## Ge1 O5 Sr1 V1 (C2/c)
r2SCAN+U results
m_e*: 1.80 m₀

## Ba1 F7 Sr2 (C2/m)
DFT (r2SCAN) results
m_e*: 36.00 m₀

## MgSc2F8 (C2/m)
DFT (r2SCAN) results
m_e*: 7.30 m₀

## F1 Ge2 N1 Sr6 (Fm-3m)
r2SCAN+rVV10 results
m_e*: 0.11 m₀

## Ge1 P4 Sr4 (P-43n)
r2SCAN+rVV10 results
m_e*: 1.20 m₀

## C12H10MnN4O10 (C2/c)
r2SCAN+rVV10 results
m_e*: 10.00 m₀

## ordered RbYbSb0.5As0.5 (P4mm)
r2SCAN+rVV10 results
m_e*: 0.78 m₀

## Ge1 O8 Ru1 Y2 (C2)
DFT (r2SCAN) results
m_e*: 3.70 m₀

## C21H16N2O (Cc)
r2SCAN+rVV10 results
m_e*: 3.60 m₀

## Cl6 K1 Na1 Te1 (P312)
r2SCAN+rVV10 results
m_e*: 2.00 m₀

## C18H15N3O4 (P-1)
r2SCAN+rVV10 results
m_e*: 9.50 m₀

## Cu2 F9 K3 Pd1 (P4/mmm)
DFT (r2SCAN) results
m_e*: 3.20 m₀

## VOF (P21)
r2SCAN+U results
m_e*: 5.10 m₀

## Al2 H9 Rb3 (P63/mmc)
DFT (r2SCAN) results
m_e*: 0.55 m₀

## O8 Rb1 Se2 Y1 (P-3m1)
DFT (r2SCAN) results
m_e*: 0.60 m₀

## scheelite GdVO4
DFT (r2SCAN) results
m_e*: 3.80 m₀

## Cu1 F8 In1 Na2 (P-1)
DFT (r2SCAN) results
m_e*: 13.00 m₀

## Cs2HgPtCl6 (I4/mmm)
r2SCAN+rVV10 results
m_e*: 0.46 m₀

## As1 Ca1 Cr1 O5 (P212121)
r2SCAN+U results
m_e*: 3.50 m₀

## FrY(SeO4)2 (P-3)
DFT (r2SCAN) results
m_e*: 0.61 m₀

## K2LiP (Cmcm)
r2SCAN+rVV10 results
m_e*: 0.24 m₀

## O5 Ta1 Te1 (P1)
DFT (r2SCAN) results
m_e*: 1.10 m₀

## H1 K3 Te1 (Pm-3m)
r2SCAN+rVV10 results
m_e*: 0.48 m₀

## C3H9Cl4SSb (C2/c)
r2SCAN+rVV10 results
m_e*: 2.20 m₀